According to DFT (PBEsol), 4H-SiC (space group P63mc) (at 9 GPa) has a static dielectric constant of 10.4. Experiment gives SiC (4H, P63mc) at ambient pressure a static permittivity of 10.2.
At the DFT (PBE) level, CaBa3F8 (space group Pm-3m) shows a static dielectric constant of 10.6.
According to DFT (PBE), MgZnW2O8 (space group P2) (+3% biaxial strain in the (001) plane) has a static dielectric constant of 19.1.
According to DFT (r2SCAN), CaKCO3F (space group P-6m2) has a static dielectric constant of 7.4.